Computed values

Ti2CN (I41/amd, no. 141), W(Ti) center, alloy with an ordered atomic arrangement; RPBE on r²SCAN geometries (remark: not checked against measurements); heat of solution of tungsten (references: bulk W and bulk Ti): 2.29 eV
RuAl (Pm-3m), Ta on Al's site; r2SCAN meta-GGA (remark: not checked against measurements); heat of solution of tantalum (references: bulk Ta and bulk Al): -0.56 eV
Rh (Fm-3m, no. 225), one boron atom captured by a single vacancy, B–Rh coordination number 5, vacancy formation term included, B chemical potential of α-rhombohedral boron; r2SCAN meta-GGA (remark: not checked against measurements); solution energy without ZPE correction: 1.00 eV
CoSi2 (Fm-3m, no. 225), W(Co) center; PBEsol on r²SCAN geometries (remark: not checked against measurements); heat of solution of tungsten (references: bulk W and bulk Co): 3.48 eV
single interstitial Cu atom in a-CaMgSi2O6, q = +2, midgap Fermi level, mean over the most stable site in each supercell; PBEsol on r²SCAN geometries (remark: not checked against measurements; a learned potential made the glass); solution energy referenced to bulk Cu: 2.58 eV; E_sol (ref. free Cu atom): -1.49 eV
WN (Pm-3m), interstitial Ti; PBEsol on r²SCAN geometries (remark: not checked against measurements); solution energy of Ti relative to bulk Ti: -2.82 eV
single Ru interstitial in a-C:H with 36% H content, for q = 0, averaged over cells with only the lowest-energy site of each counted; r2SCAN meta-GGA (remark: not checked against measurements; the glass is a bond-switching model; the glass settled further in some cells); solution energy referenced to bulk Ru: 2.62 eV; E_sol (ref. free Ru atom): -3.65 eV
amorphous SiOCN containing 11 atomic percent hydrogen (modeled as Si40O40N18C10H14), one HCl molecule, min.-energy site, 1 cell, d(center–nearest atom) = 3.17 Å in pristine glass, min. contact d(H···N) = 1.87 Å; r²SCAN+rVV10 (remark: not checked against measurements; the glass is a bond-switching model; for the intact gas, which may also react with the glass); E(host + dissolved gas) − E(host) − E(free gas): -0.58 eV; ZPE correction to E_sol: 0.05 eV
Pd2Si (P-62m, no. 189), oxygen trapped by the silicon vacancy, the lowest of the inequivalent Si sites, O next to 1 Si, host Si displaced off the lattice sites, including the vacancy's formation, O taken from O2 gas, removed Si referred to the pure element; RPBE on rescaled r²SCAN geometries (remark: not checked against measurements); solution energy without ZPE correction: 1.41 eV; heat of solution with the ZPE correction calculated in r2SCAN: 1.42 eV
TiAlN2 (I41/amd, no. 141), fluorine trapped by the aluminum vacancy, F next to 1 Al and 2 Ti and 4 N, one Ti atom moved from its own site to a site of Al, including the vacancy's formation, F taken from F2 gas, removed Al referred to the pure element; RPBE on rescaled r²SCAN geometries (remark: not checked against measurements); solution energy without ZPE correction: 1.74 eV; heat of solution with the ZPE correction calculated in r2SCAN: 1.79 eV
NiAl (Pm-3m, no. 221), Si(Ni) center, chemical-potential range limited by precipitation of the pure elements or by vacancies forming spontaneously, without other compounds as competing phases; PBEsol on r²SCAN geometries (remark: not checked against measurements); defect formation energy of dissolved Si, Ni-rich chemical potentials, bulk Si reference: 1.93 eV; defect formation energy of dissolved Si, Al-rich chemical potentials, bulk Si reference: 0.81 eV
WSi2 (I4/mmm, no. 139), Mg(W) center; RPBE on r²SCAN geometries (remark: not checked against measurements; may not be converged with the cell's size); heat of solution of magnesium (references: bulk Mg and bulk W): 2.81 eV